DFT results

tetragonal NbRu3Ge2 [No. 123], neutral ruthenium vacancy (13-fold site), supercell of 24 atoms by HSEsol → average DOS within approximately ±0.4 eV of the Fermi level 0.483 states/eV per atom
monoclinic ZrNbSe2Te2 [No. 10] by r2SCAN+D3(BJ) → average DOS within approximately ±0.4 eV of the Fermi level 0.510 states/eV per atom
tetragonal TiMo5Pt2 [No. 115] by hybrid DFT (HSE06) → average DOS within approximately ±0.4 eV of the Fermi level 0.782 states/eV per atom
cubic ordered In0.25Ga0.75As [No. 221] by MS-B86bl → average DOS within approximately ±0.4 eV of the Fermi level 0.504 states/eV per atom
orthorhombic Ca2Cu3Zn [No. 69], neutral antisite zinc on the copper sublattice (site 1 of 2), supercell of 36 atoms by DFT-PBEsol → average DOS within approximately ±0.4 eV of the Fermi level 0.480 states/eV per atom
trigonal CaYNi2As2 [No. 164], antimony at the arsenic position, dopant: Sb, 25% by DFT (LDA) → average DOS within approximately ±0.4 eV of the Fermi level 0.664 states/eV per atom
orthorhombic Nb4TaIr11 [No. 38], close dopant pair by hybrid DFT (HSE06) → average DOS within approximately ±0.4 eV of the Fermi level 0.353 states/eV per atom
tetragonal Ti2NbRu3 [No. 123] by vdW-DF-cx → average DOS within approximately ±0.4 eV of the Fermi level 0.622 states/eV per atom
trigonal Ru5Co [No. 164], silver at the ruthenium position (site 5 of 5), dopant: Ag, 10% by DFT (LDA) → average DOS within approximately ±0.4 eV of the Fermi level 0.954 states/eV per atom, spin polarisation in the vicinity of the Fermi level -2.11 %, net spin magnetic moment per cell 2.026 μ_B, largest on-site spin moment 1.074 μ_B
triclinic LaAu10Ag2 [No. 2], cadmium at the gold position (site 5 of 6), substituted fraction x = 1/20 by hybrid DFT (HSE06) → average DOS within approximately ±0.4 eV of the Fermi level 0.271 states/eV per atom
hexagonal Ru3Ir2 [No. 187], manganese at the iridium position (site 2 of 2), dopant: Mn, 25% by DFT (r2SCAN) → average DOS within approximately ±0.4 eV of the Fermi level 0.877 states/eV per atom
hexagonal LaZnSi [No. 194], indium at the silicon position, substituted fraction x = 1/12 by optB88-vdW → average DOS within approximately ±0.4 eV of the Fermi level 0.656 states/eV per atom
monoclinic Mg4AuCu2Al [No. 12] by DFT-PBEsol → average DOS within approximately ±0.4 eV of the Fermi level 0.298 states/eV per atom
monoclinic PdNb2S6 [No. 12], bromine at the sulfur position (site 2 of 3), substituted fraction x = 1/18 by rev-vdW-DF2 → average DOS within approximately ±0.4 eV of the Fermi level 0.187 states/eV per atom
1T-zirconium(IV) telluride, magnesium at the zirconium position, substituted fraction x = 1/9 by HSE12s (remark: doubtful) → average DOS within approximately ±0.4 eV of the Fermi level 0.225 states/eV per atom
cubic ZrSc3N4 [No. 221], neutral zirconium vacancy, supercell of 32 atoms by rev-vdW-DF2 → average DOS within approximately ±0.4 eV of the Fermi level 0.052 states/eV per atom
cubic Pd2CuSn [No. 225] by DFT (r2SCAN) → average DOS within approximately ±0.4 eV of the Fermi level 0.393 states/eV per atom
rock-salt hafnium monocarbide by optB88-vdW → average DOS within approximately ±0.4 eV of the Fermi level 0.140 states/eV per atom
monoclinic diindium tritelluride (In2Te3) [No. 12] by DFT (LDA) → average DOS within approximately ±0.4 eV of the Fermi level 0.400 states/eV per atom
monoclinic MgZnGa [No. 12], neutral gallium vacancy, supercell of 24 atoms by HISS (remark: doubtful: a label or description may not fit the structure that was computed) → average DOS within approximately ±0.4 eV of the Fermi level 0.248 states/eV per atom
La3Ag2Al7 [R-3m] by hybrid DFT (HSE06) → average DOS within approximately ±0.4 eV of the Fermi level 0.331 states/eV per atom
tetragonal YMn2Al2C [No. 123], nitrogen at the carbon position, substituted fraction x = 1/4 by DFT (r2SCAN) → average DOS within approximately ±0.4 eV of the Fermi level 0.472 states/eV per atom, spin polarisation in the vicinity of the Fermi level 1.10 %, net spin magnetic moment per cell 11.19 μ_B, largest on-site spin moment 1.696 μ_B
hexagonal Co3Si [No. 194], arsenic at the cobalt position, substituted fraction x = 1/18 by DFT (LDA) → average DOS within approximately ±0.4 eV of the Fermi level 1.272 states/eV per atom
MgYSc2Cu4 [R-3m], neutral B interstitial, 32-atom cell by DFT-PBEsol → average DOS within approximately ±0.4 eV of the Fermi level 0.650 states/eV per atom
CaIr2RhAl4 [R-3m], Ru substituting for Ir, 12.5% Ru by hybrid DFT (HSE06) → average DOS within approximately ±0.4 eV of the Fermi level 0.148 states/eV per atom
Ti2GaC MAX phase [No. 194] by HSE12 → average DOS within approximately ±0.4 eV of the Fermi level 0.230 states/eV per atom
monoclinic SrNi4Cu8 [No. 12], cobalt at the nickel position, substituted fraction x = 1/8 by BEEF-vdW → average DOS within approximately ±0.4 eV of the Fermi level 0.633 states/eV per atom, spin polarisation in the vicinity of the Fermi level -15.17 %, net spin magnetic moment per cell 1.452 μ_B, largest on-site spin moment 1.215 μ_B
tetragonal Ba2Au2Al6Si3 [No. 107], iron at the aluminum position (next to 1 Al and 4 Au), substituted fraction x = 1/12 by DFT (r2SCAN) → average DOS within approximately ±0.4 eV of the Fermi level 0.349 states/eV per atom, spin polarisation in the vicinity of the Fermi level -5.56 %, net spin magnetic moment per cell 3.207 μ_B, largest on-site spin moment 3.292 μ_B
cubic Pd7Au [No. 225], cobalt at the palladium position (next to 2 Au and 10 Pd), substituted fraction x = 1/28 by HSE12s → average DOS within approximately ±0.4 eV of the Fermi level 0.483 states/eV per atom, spin polarisation in the vicinity of the Fermi level -72.80 %, net spin magnetic moment per cell 13.35 μ_B, largest on-site spin moment 2.696 μ_B
tetragonal MgCu2SnSe4 [No. 111], iodine at the selenium position, dopant: I, 12.5% by r2SCAN+SOC → average DOS within approximately ±0.4 eV of the Fermi level 0.183 states/eV per atom
tetragonal HfTi5N6 [No. 123], neutral antisite titanium on the hafnium sublattice, supercell of 48 atoms by optB88-vdW → average DOS within approximately ±0.4 eV of the Fermi level 0.430 states/eV per atom
monoclinic Sr2Ca3LaTe6 [No. 12], neutral tellurium vacancy (next to 3 Ca and 3 Sr), supercell of 36 atoms by hybrid DFT (HSE06) → average DOS within approximately ±0.4 eV of the Fermi level 0.240 states/eV per atom